r²SCAN run on AcHF₁₀B₂ (P2₁/m, no. 11) finished: rate of change of the band gap with pressure = 79.7 meV/GPa, theoretical V(dE_g/dV) = -2.43 eV, theoretical change in the smallest direct energy gap per unit volumetric strain = -2.42 eV, bulk modulus under hydrostatic loading = 30.5 GPa
r²SCAN+rVV10 run on C₄H₄Br₂CuN₈O₆ (P2₁/c, no. 14) finished: rate of change of the band gap with pressure = 19.5 meV/GPa, theoretical V(dE_g/dV) = -0.49 eV, theoretical change in the smallest direct energy gap per unit volumetric strain = -0.40 eV, bulk modulus under hydrostatic loading = 25.2 GPa
r²SCAN+rVV10 run on YMgAlSe4 (Imma) finished: rate of change of the band gap with pressure = 2.9 meV/GPa, theoretical V(dE_g/dV) = -0.19 eV, theoretical change in the smallest direct energy gap per unit volumetric strain = -0.19 eV, bulk modulus under hydrostatic loading = 66.8 GPa
r²SCAN+rVV10 run on C₁₀H₁₁ClN₂O₂S (P-1, no. 2) finished: rate of change of the band gap with pressure = -75.1 meV/GPa, theoretical V(dE_g/dV) = 0.86 eV, theoretical change in the smallest direct energy gap per unit volumetric strain = 0.76 eV, bulk modulus under hydrostatic loading = 11.4 GPa
r²SCAN run on V₂IrBaO₈ (P-3, no. 147) finished: rate of change of the band gap with pressure = 33.3 meV/GPa, theoretical V(dE_g/dV) = -1.06 eV, theoretical change in the smallest direct energy gap per unit volumetric strain = -1.14 eV, volume scaling exponent of the magnetic moment = 0.30, bulk modulus under hydrostatic loading = 31.9 GPa
r²SCAN+U run on PdMnO₄ (P2₁/c, no. 14) finished: rate of change of the band gap with pressure = 22.2 meV/GPa, theoretical V(dE_g/dV) = -4.80 eV, theoretical change in the smallest direct energy gap per unit volumetric strain = -4.87 eV, volume scaling exponent of the magnetic moment = 0.56, bulk modulus under hydrostatic loading = 216 GPa
r²SCAN run on CrTi3(PO4)6 (R3) finished: rate of change of the band gap with pressure = 26.2 meV/GPa, theoretical V(dE_g/dV) = -1.43 eV, theoretical change in the smallest direct energy gap per unit volumetric strain = -1.41 eV, bulk modulus under hydrostatic loading = 54.7 GPa
r²SCAN run on Sm3CoGaS7 (P63) (remark: 4f levels left out; 4f moments left out) finished: rate of change of the band gap with pressure = -48.8 meV/GPa, theoretical V(dE_g/dV) = 3.14 eV, theoretical change in the smallest direct energy gap per unit volumetric strain = 3.14 eV, volume scaling exponent of the magnetic moment = -0.02, bulk modulus under hydrostatic loading = 64.4 GPa
r²SCAN+rVV10 run on Mg2GeBr6 (P-31m) finished: rate of change of the band gap with pressure = -89.4 meV/GPa, theoretical V(dE_g/dV) = 1.63 eV, theoretical change in the smallest direct energy gap per unit volumetric strain = 1.63 eV, bulk modulus under hydrostatic loading = 18.2 GPa
r²SCAN run on gittinsite (ZrCaSi₂O₇) finished: rate of change of the band gap with pressure = 35.3 meV/GPa, theoretical V(dE_g/dV) = -5.10 eV, theoretical change in the smallest direct energy gap per unit volumetric strain = -4.65 eV, bulk modulus under hydrostatic loading = 145 GPa
r²SCAN+U run on HfCoLa₂O₆ (P2₁/c, no. 14) finished: rate of change of the band gap with pressure = -11.0 meV/GPa, theoretical V(dE_g/dV) = 1.74 eV, theoretical change in the smallest direct energy gap per unit volumetric strain = 1.70 eV, volume scaling exponent of the magnetic moment = 0.01, bulk modulus under hydrostatic loading = 158 GPa
r²SCAN+rVV10 run on Ag₂BaGeSe₃S (Cm, no. 8) finished: rate of change of the band gap with pressure = -19.5 meV/GPa, theoretical V(dE_g/dV) = 0.86 eV, theoretical change in the smallest direct energy gap per unit volumetric strain = 3.09 eV, bulk modulus under hydrostatic loading = 44.2 GPa
r²SCAN+U run on AuNiF₆ (R-3, no. 148) finished: rate of change of the band gap with pressure = -13.1 meV/GPa, theoretical V(dE_g/dV) = 0.48 eV, theoretical change in the smallest direct energy gap per unit volumetric strain = 0.58 eV, volume scaling exponent of the magnetic moment = -0.08, bulk modulus under hydrostatic loading = 36.9 GPa
r²SCAN+U run on La3Mn2Sb3O14 (R-3m) finished: rate of change of the band gap with pressure = 5.4 meV/GPa, theoretical V(dE_g/dV) = -0.88 eV, theoretical change in the smallest direct energy gap per unit volumetric strain = -0.88 eV, volume scaling exponent of the magnetic moment = 0.03, bulk modulus under hydrostatic loading = 163 GPa
r²SCAN run on Ta₂Ag₂BaO₇ (I4/mmm, no. 139) finished: rate of change of the band gap with pressure = 13.2 meV/GPa, theoretical V(dE_g/dV) = -2.04 eV, theoretical change in the smallest direct energy gap per unit volumetric strain = -2.58 eV, bulk modulus under hydrostatic loading = 155 GPa
r²SCAN+rVV10 run on PtGeS₃ (C2/m, no. 12) finished: rate of change of the band gap with pressure = -63.0 meV/GPa, theoretical V(dE_g/dV) = 1.51 eV, theoretical change in the smallest direct energy gap per unit volumetric strain = 1.51 eV, bulk modulus under hydrostatic loading = 23.9 GPa
r²SCAN run on CuCaP₂O₇ (P2₁/c, no. 14) finished: rate of change of the band gap with pressure = -0.8 meV/GPa, theoretical V(dE_g/dV) = 0.06 eV, theoretical change in the smallest direct energy gap per unit volumetric strain = -0.07 eV, volume scaling exponent of the magnetic moment = 0.01, bulk modulus under hydrostatic loading = 72.2 GPa
r²SCAN run on Au₃Lu₃Sb₄ (I-43d, no. 220) finished: rate of change of the band gap with pressure = -4.6 meV/GPa, theoretical V(dE_g/dV) = 0.41 eV, theoretical change in the smallest direct energy gap per unit volumetric strain = -1.03 eV, bulk modulus under hydrostatic loading = 90.2 GPa
r²SCAN run on LaCuMg2S4 (Cmcm) finished: rate of change of the band gap with pressure = -7.6 meV/GPa, theoretical V(dE_g/dV) = 0.60 eV, theoretical change in the smallest direct energy gap per unit volumetric strain = 0.02 eV, bulk modulus under hydrostatic loading = 79.5 GPa
r²SCAN+U run on TaMnCa₂O₆ (P2₁/m, no. 11) finished: rate of change of the band gap with pressure = -16.5 meV/GPa, theoretical V(dE_g/dV) = 2.59 eV, theoretical change in the smallest direct energy gap per unit volumetric strain = 2.52 eV, volume scaling exponent of the magnetic moment = 0.27, bulk modulus under hydrostatic loading = 157 GPa
r²SCAN run on MoSr₃N₄ (Pbca, no. 61) finished: rate of change of the band gap with pressure = 20.6 meV/GPa, theoretical V(dE_g/dV) = -1.38 eV, theoretical change in the smallest direct energy gap per unit volumetric strain = -1.37 eV, bulk modulus under hydrostatic loading = 66.9 GPa
r²SCAN+rVV10 run on C₈H₈Cu₂N₈ (P2₁/c, no. 14) finished: rate of change of the band gap with pressure = 42.5 meV/GPa, theoretical V(dE_g/dV) = -1.20 eV, theoretical change in the smallest direct energy gap per unit volumetric strain = -1.18 eV, bulk modulus under hydrostatic loading = 28.2 GPa
r²SCAN+U run on Li2CrF6 (P21/c) finished: rate of change of the band gap with pressure = -13.4 meV/GPa, theoretical V(dE_g/dV) = 0.77 eV, theoretical change in the smallest direct energy gap per unit volumetric strain = 0.77 eV, volume scaling exponent of the magnetic moment = 0.09, bulk modulus under hydrostatic loading = 57.3 GPa
r²SCAN+U run on CrSrF₆ (C2/m, no. 12) finished: rate of change of the band gap with pressure = -11.8 meV/GPa, theoretical V(dE_g/dV) = 0.80 eV, theoretical change in the smallest direct energy gap per unit volumetric strain = 0.80 eV, volume scaling exponent of the magnetic moment = 0.08, bulk modulus under hydrostatic loading = 67.9 GPa
r²SCAN run on CsBe₄B₃O₉ (Pnma, no. 62) finished: rate of change of the band gap with pressure = 84.3 meV/GPa, theoretical V(dE_g/dV) = -6.23 eV, theoretical change in the smallest direct energy gap per unit volumetric strain = -6.63 eV, bulk modulus under hydrostatic loading = 73.9 GPa
r²SCAN run on WTiCaBa₃O₉ (P6₃mc, no. 186) finished: rate of change of the band gap with pressure = -5.2 meV/GPa, theoretical V(dE_g/dV) = 0.56 eV, theoretical change in the smallest direct energy gap per unit volumetric strain = 0.56 eV, bulk modulus under hydrostatic loading = 107 GPa
r²SCAN run on Sr4Ti5Si4O22 (C2/m) finished: rate of change of the band gap with pressure = 2.1 meV/GPa, theoretical V(dE_g/dV) = -0.30 eV, theoretical change in the smallest direct energy gap per unit volumetric strain = -0.30 eV, bulk modulus under hydrostatic loading = 139 GPa
r²SCAN+rVV10 run on Nb₂PS₁₀ (P2₁2₁2, no. 18) finished: rate of change of the band gap with pressure = -133 meV/GPa, theoretical V(dE_g/dV) = 1.66 eV, theoretical change in the smallest direct energy gap per unit volumetric strain = 1.51 eV, bulk modulus under hydrostatic loading = 12.5 GPa
r²SCAN run on HgMg₂S₃ (Fdd2, no. 43) finished: rate of change of the band gap with pressure = 54.7 meV/GPa, theoretical V(dE_g/dV) = -3.23 eV, theoretical change in the smallest direct energy gap per unit volumetric strain = -3.23 eV, bulk modulus under hydrostatic loading = 59.1 GPa
r²SCAN+U+rVV10 run on Cs3V2Cl9 (P63/mmc) finished: rate of change of the band gap with pressure = -66.8 meV/GPa, theoretical V(dE_g/dV) = 1.11 eV, theoretical change in the smallest direct energy gap per unit volumetric strain = 0.78 eV, volume scaling exponent of the magnetic moment = 0.02, bulk modulus under hydrostatic loading = 16.6 GPa
r²SCAN+rVV10 run on ZrS2I2 (P-1) finished: rate of change of the band gap with pressure = -107 meV/GPa, theoretical V(dE_g/dV) = 1.72 eV, theoretical change in the smallest direct energy gap per unit volumetric strain = 1.86 eV, bulk modulus under hydrostatic loading = 16.1 GPa
r²SCAN run on spinel MgSc2Se4 (Fd-3m) finished: rate of change of the band gap with pressure = -19.2 meV/GPa, theoretical V(dE_g/dV) = 1.21 eV, theoretical change in the smallest direct energy gap per unit volumetric strain = 1.21 eV, bulk modulus under hydrostatic loading = 62.9 GPa